the gas-phase dissociative electron attachment e⁻ + P(OH)2 → P(OH)⁻ + OH | B2GP-PLYP-D3(BJ)//ωB97X-D3(BJ) (remark: not checked against measurements) | thermochemical threshold energy at 0 K: 3.51 eV
interstitial O₂ in a-InGaZnO₄, at a site beside a void where it rests at charge 0 as a triplet O2 molecule, with O bonded to Zn at 2.47 Å, and O bonded to In at 2.52 Å, In at 2.59 Å, Fermi level at the conduction band minimum, against O2 gas | HISS (remark: a learned potential made the glass; not checked against measurements, and a related check on crystals missed; without dispersion; one site in one model) | formation energy (charge 0): 1.30 eV | formation energy (charge -1): -0.06 eV | formation energy (charge -2): -1.22 eV
alpha-alumina, C_{O}-Hᵢ complex, charge 0, C1 symmetry, local vibrational mode: the 2nd highest of 2, a bend or wag of H across its bond to C | r²SCAN | share of the mode's kinetic energy (on the defect's H): 0.94 | share of the mode's kinetic energy (on an Al 1.85 Å from the defect's H): 0.03 | angle of the motion from the c axis (for the defect's H): 43 degrees
Si [Fd-3m], intrinsic stacking fault on (111), under 3% compressive strain along the plane's normal, counting the work against that constant stress | LDA on r2SCAN geometries (remark: not checked against measurements) | fault energy: 64.8 mJ/m²